DFT results

Calculations on the (010) face of Li3PaS4 (P2/c, monoclinic) with DFT-r2SCAN yield a VBM depth below vacuum of 6.1 eV. With DFT-r2SCAN, we obtain for ScIn(BO3)2 (R-3, rhombohedral) a magnetic moment of 0.0 μB/atom. Calculations on K3Ca2SbO6 (C2/m, monoclinic) with diffusion Monte Carlo on cohesion (with LDA's fixed nodes, against r²SCAN) yield a DMC correction to E_coh of -0.02 eV atom⁻¹. Calculations on Sr2HfS4 (Pbca, orthorhombic) with r²SCAN+rVV10 yield a shear modulus μ of 23 GPa and a modulus of elasticity in tension of 61 GPa. With BEEF-vdW against the same mixture relaxed again, we obtain for Cu3BS4 (I-42m, tetragonal) (compare: mixture) a BEEF-vdW energy relative to the mixture of competing phases of -19 meV/atom. With DFT-r2SCAN, we obtain for CoBe3 (I4/mmm) a magnetic moment of 0.2 μB/atom. With DFT-r2SCAN, we obtain for La3Pd4Zn4 (Immm) a bulk modulus K of 86 GPa. With DFT-r2SCAN, we obtain for La5Ag3 (I4/mcm, tetragonal) a volume per atom of 31 Å³/atom. Calculations on Fe3PbSi2 (P6/mmm, hexagonal) with DFT-r2SCAN yield a ΔE_f of 0.1 eV atom⁻¹. Calculations on Ti10Ga3Sb3 (P-62m, hexagonal) with r²SCAN+DMFT at 600 K with a fixed double counting yield a magnetic-ion character at the poorer band edge in DMFT, set to 0 if gapless or if a wide band determines the gap of 0.00 %. With DFT-r2SCAN, we obtain for CoO2 (I4/m, tetragonal) a ΔE_f of -1.1 eV atom⁻¹. With DFT-HSE06, we obtain for TeSeO4 (Ima2) a theoretical min. direct gap of 4.31 eV. Calculations on the (10-12) face of Sc2NbNi9 (P63/mmc, hexagonal) (no spin) with DFT-r2SCAN yield a surface energy of 2.4 J/m^2. With DFT-r2SCAN, we obtain for YNiSn (Pnma) a mass per unit volume of 7.28 g/cm^3, an energy above the convex hull of competing phases of -40 meV/atom, a cohesive energy per atom of 4.72 eV atom⁻¹ and a density of states at the Fermi energy of 0.52 per eV per atom. With DFT-r2SCAN, we obtain for CrTi2O5 (C2/c) a mass per unit volume of 4.56 g/cm^3, an energy above the convex hull of competing phases of 9 meV/atom and a cohesive energy per atom of 6.37 eV atom⁻¹. With r²SCAN+rVV10, we obtain for CuVP2S6 (P1, triclinic) a maximum magnetic moment on an individual atom of 1.73 Bohr magnetons, a spontaneous magnetization of 0.12 T and a lowest energy among non-FM spin configurations, referenced to FM of 3.3 meV per magnetic atom.